Simulation summary

Calculations on Sc₃RuCoGa₄ [P3] with optB88-vdW yield a density of states within about 0.4 eV of the Fermi level of 0.564 states/eV per atom. Calculations on B_Si in wadsleyite-type zinc orthosilicate (substitution level 1/4) with DFT (r2SCAN) (remark: doubtful: the moment doesn't fit the electron count, so bands are partly filled on this k-mesh) yield a calculated widest gap near the Fermi level of 3.271 eV and a calculated gap between filled and empty levels of 0.000 eV. When undoped Zn2SiO4 (willemite, R-3) is measured, the band gap is 5.4 eV. Calculations on Bi_Mo (site 1 of 2) in β-magnesium molybdate [C2/m] (substitution level 1/4) with hybrid DFT (HSE06) yield a lattice constant a of 10.44 Å, a lattice constant b of 9.322 Å, a lattice constant c of 7.144 Å, a mean distance from the doped site to its 4 nearest neighbours of 1.972 Å and a change in volume per atom of 2.782 %. Calculations on FeCoB [Ima2] with MS-PBEl (remark: doubtful: it includes the strain energy of another functional's geometry) yield an energy of formation of -0.27 eV/atom. Calculations on Bi_P in K₂BaMgP₂O₈ [P3̄m1] (substitution level 1/6) with HSE06@PBE (remark: doubtful) yield a calculated widest gap near the Fermi level of 3.810 eV. With DFT (r2SCAN), we obtain for Nb_Ti in anatase titanium(IV) oxide [I4₁/amd] (-1% equibiaxial strain parallel to (001), Nb doping level 25%) (remark: doubtful) a net spin moment of the cell of 0.029 μB and a largest spin moment on one atom of 0.014 μB. With HISS, we obtain for Ga_Zn (site 5 of 5) in Mg₃Zn₅S₅Te₃ [P3m1] (substitution level 1/15) a calculated widest gap near the Fermi level of 1.181 eV, a calculated gap between filled and empty levels of 0.346 eV, a net spin moment of the cell of 1 μB and a largest spin moment on one atom of 0.233 μB. Calculations on a slab model of the (100) surface of RhPd₄Ni₄ (thickness: approx. 8 Å, indexing: ordered cell, substitution: Pt for outermost Ni) with DFT (r2SCAN) yield a net moment of 0.66 μB/atom. With DFT (r2SCAN), we obtain for a (100) slab of Au₃Ag₂In₂ [C2/m] (5.9 Å thick) (remark: doubtful: it includes the strain energy of another functional's geometry) a surface energy of 0.68 J/m2. Calculations on Rh5CuAl6 [Immm] with SevenNet-l3i5 (machine-learned potential) yield a shear modulus (Hill average) of 32.41 GPa, a Young's modulus (Hill average) of 91.72 GPa, a Poisson's ratio (Hill average) of 0.415, a longitudinal speed of sound in a polycrystal of 5.433 km/s, a transverse speed of sound in a polycrystal of 2.070 km/s and an elastic Debye temperature of 293.3 K. Calculations on V₄WSn [Cmmm] with DFT (r2SCAN) yield an energy of formation of 0.09 eV/atom. With DFT (PBEsol), we obtain for the (001) surface of PbS2 [Pa-3] (10.3 Å film) a surface energy of 0.21 J/m2.